Computed values

According to r2SCAN, the (10-11) surface of ScMgAu2Zn2 (space group P-3m1) (ending in Zn over Au) has an E_vac − E_F of 3.8 eV.
At the r2SCAN level, a (1 1 1)-oriented C15 TaV2 surface (space group Fd-3m, cubic) (outermost layer Ta, subsurface V) shows an E_vac − E_F of 3.9 eV.
According to r2SCAN, a (0 0 1)-oriented YAg2CuF8 surface (space group P-1, triclinic) (outermost layer Ag0.5F (out of AgF), subsurface F) has an E_vac − E_F of 7.0 eV.
At the r2SCAN level, the (001) surface of Mo2As3 (space group C2/m) (ending in MoAs over As) shows an E_vac − E_F of 4.6 eV.
At the r2SCAN level, a (0001)-oriented BiInO2 surface (space group P63/mmc, hexagonal) (outermost layer O, subsurface In) shows an E_vac − E_F of 7.6 eV.
At the r²SCAN+rVV10 level, a (0 0 1)-oriented HgGeS surface (space group Pmmn, orthorhombic) (outermost layer Hg, subsurface Hg) shows an E_vac − E_F of 4.2 eV.
According to r2SCAN, a (1 0 0)-oriented B2 ScPt surface (outermost layer Sc, subsurface Pt) has an E_vac − E_F of 3.8 eV.
According to r2SCAN, a (1 3 0)-oriented Ti4ZnN2 surface (space group Cmcm, orthorhombic) (outermost layer Zn, subsurface 3 Ti) has an E_vac − E_F of 3.8 eV.
According to r2SCAN, a (0 0 1)-oriented Mg3Pd4In surface (space group I4/mmm, tetragonal) (outermost layer half a plane of MgIn, subsurface 2 Pd) has an E_vac − E_F of 3.7 eV.
At the r2SCAN level, a (0 1 1)-oriented Sc4AgAl3 surface (space group Pmmm, orthorhombic) (outermost layer ScAg, subsurface ScAl) shows an E_vac − E_F of 3.6 eV.
According to r2SCAN, the (100) surface of CuCr2S4 (space group Fd-3m) (ending in Cu over Cr2S4) has an E_vac − E_F of 5.6 eV.
At the r2SCAN level, a (1 0 0)-oriented YCr2Al20 surface (space group Fd-3m, cubic) (outermost layer Y (out of YAl4), subsurface 4 Al) shows an E_vac − E_F of 3.7 eV.
At the r2SCAN level, the (10-10) surface of Al5O8 (space group P63mc) (ending in half a plane of O over O) shows an E_vac − E_F of 7.2 eV.
According to r2SCAN, a (10-11)-oriented Ba2LaFe3O9 surface (space group P-3m1, trigonal) (outermost layer half a plane of FeO2, subsurface LaO, FeO2 and BaO) has an E_vac − E_F of 4.3 eV.
According to r2SCAN, the (010) surface of Fe5B6 (space group Cmmm) (ending in half a plane of Fe over B) has an E_vac − E_F of 4.8 eV.
At the r2SCAN level, a (1 0 0)-oriented Sc4PdAg3 surface (space group P4/mmm, tetragonal) (outermost layer 4 Sc, subsurface PdAg3) shows an E_vac − E_F of 3.4 eV.
According to r2SCAN, a (0 0 1)-oriented Ti6InSn surface (space group Amm2, orthorhombic) (outermost layer In, subsurface Ti) has an E_vac − E_F of 4.5 eV.
At the r2SCAN level, the (001) surface of CaPd2Ge2 (space group I4/mmm) (ending in Ca over Ge) shows an E_vac − E_F of 2.4 eV.
At the r2SCAN level, the (010) surface of Cu3AsS4 (space group Pmn21) (ending in CuAsS2 over Cu2S2) shows an E_vac − E_F of 5.6 eV.
According to r2SCAN, a (1 1 0)-oriented CeIn3 surface (space group Pm-3m, cubic) (outermost layer 2 In, subsurface CeIn) has an E_vac − E_F of 4.0 eV.
At the r2SCAN level, a (0 1 1)-oriented MgNb2O4 surface (space group Pbcm, orthorhombic) (outermost layer Nb, subsurface 2 O) shows an E_vac − E_F of 2.8 eV.
According to r2SCAN, the (131) surface of ThReB4 (space group Cmmm) (ending in 2 B over ReB) has an E_vac − E_F of 3.8 eV.
At the r2SCAN level, the (100) surface of HfIr3 (space group Pm-3m) (ending in 2 Ir over HfIr) shows an E_vac − E_F of 5.0 eV.
According to r2SCAN, a (3 1 0)-oriented Ca4InO5 surface (space group I4/m, tetragonal) (outermost layer Ca4InO5, subsurface Ca4InO5) has an E_vac − E_F of 2.3 eV.
At the r2SCAN level, a (0001)-oriented Sc3O surface (space group P63/mcm, hexagonal) (outermost layer half a plane of O, subsurface 3 Sc) shows an E_vac − E_F of 3.8 eV.
At the r2SCAN level, the (110) surface of Cu2C3S3 (space group P-1) (ending in S over S and CuCS) shows an E_vac − E_F of 5.5 eV.
According to r2SCAN, a (0 1 1)-oriented La3Pd5Si surface (space group Imma, orthorhombic) (outermost layer LaSi, subsurface LaPd2) has an E_vac − E_F of 3.0 eV.
According to r2SCAN, the (001) surface of SrRuO3 (space group Pnma) (ending in 2 O over O) has an E_vac − E_F of 4.3 eV. Measurements on SrRuO3 (Pnma) find a work function of 5.3 eV (approximate value).
At the r2SCAN level, a (1 1 2)-oriented Sr5In3 surface (space group I4/mcm, tetragonal) (outermost layer Sr, subsurface 2 Sr) shows an E_vac − E_F of 2.7 eV.
According to r2SCAN, a (01-12)-oriented Y8SiAs4S3 surface (space group R-3m, rhombohedral) (outermost layer Y4As2S2, subsurface Y4SiAs2S) has an E_vac − E_F of 2.9 eV.
According to r2SCAN, the (100) surface of Pr9Ga4 (space group I4/m) (ending in Pr over PrGa) has an E_vac − E_F of 3.1 eV.
At the r2SCAN level, the (010) surface of Sc2Mn2GeSiC (space group Cm) (ending in Sc2Mn2GeSiC over Sc2Mn2GeSiC) shows an E_vac − E_F of 3.9 eV.